Calculated properties

Compound & Space group & Functional & Elastic Debye temperature [K] \\
\hline
Pb$_{3}$BeSSe$_{3}$ & #8 & hybrid DFT (HSE06) & 144.8 \\